At the r2SCAN+U+rVV10 level, HgVBr2 in P2/c shows an average partial charge on mercury by Bader partitioning of 0.01 e, an average partial charge on vanadium by Bader partitioning of 1.33 e and an average partial charge on bromine by Bader partitioning of -0.67 e.
According to r2SCAN+rVV10, BaSr2Al2P4 in C2/m has an average partial charge on barium by Bader partitioning of 1.34 e, an average partial charge on strontium by Bader partitioning of 1.45 e, an average partial charge on aluminum by Bader partitioning of 2.10 e and an average partial charge on phosphorus by Bader partitioning of -2.11 e.
At the r²SCAN level, CrFeIr2 in Pmmm shows an average partial charge on chromium by Bader partitioning of 1.01 e, an average partial charge on iron by Bader partitioning of 0.68 e and an average partial charge on iridium by Bader partitioning of -0.84 e.
At the r²SCAN level, PdAg2Au3 in Fddd shows an average partial charge on palladium by Bader partitioning of -0.06 e, an average partial charge on silver by Bader partitioning of 0.23 e and an average partial charge on gold by Bader partitioning of -0.13 e.
According to r2SCAN+rVV10, BaAgAs in P63/mmc has an average partial charge on barium by Bader partitioning of 1.34 e, an average partial charge on silver by Bader partitioning of -0.20 e and an average partial charge on arsenic by Bader partitioning of -1.13 e.
At the r²SCAN level, YSc2Zr in Amm2 shows an average partial charge on yttrium by Bader partitioning of 0.78 e, an average partial charge on scandium by Bader partitioning of 0.47 e and an average partial charge on zirconium by Bader partitioning of -1.72 e.
At the r²SCAN level, LaIrGe in Pnma shows an average partial charge on lanthanum by Bader partitioning of 1.46 e, an average partial charge on iridium by Bader partitioning of -1.32 e and an average partial charge on germanium by Bader partitioning of -0.14 e.
At the r2SCAN+U+rVV10 level, AgPb2MnCl8 in P2/m shows an average partial charge on silver by Bader partitioning of 0.78 e, an average partial charge on lead by Bader partitioning of 1.36 e, an average partial charge on manganese by Bader partitioning of 1.51 e and an average partial charge on chlorine by Bader partitioning of -0.63 e.
At the r²SCAN level, VCrRh6 in P4/mmm shows an average partial charge on vanadium by Bader partitioning of 1.29 e, an average partial charge on chromium by Bader partitioning of 1.02 e and an average partial charge on rhodium by Bader partitioning of -0.39 e.
According to r2SCAN+rVV10, Fr2RbTlCl6 in Fm-3m has an average partial charge on francium by Bader partitioning of 0.90 e, an average partial charge on rubidium by Bader partitioning of 0.84 e, an average partial charge on thallium by Bader partitioning of 1.42 e and an average partial charge on chlorine by Bader partitioning of -0.68 e.
At the r²SCAN level, CaIrO4 in P21 shows an average partial charge on calcium by Bader partitioning of 1.63 e, an average partial charge on iridium by Bader partitioning of 2.27 e and an average partial charge on oxygen by Bader partitioning of -0.97 e.
According to r²SCAN, BaSn2O3 in Cmcm has an average partial charge on barium by Bader partitioning of 1.60 e, an average partial charge on tin by Bader partitioning of 1.26 e and an average partial charge on oxygen by Bader partitioning of -1.37 e.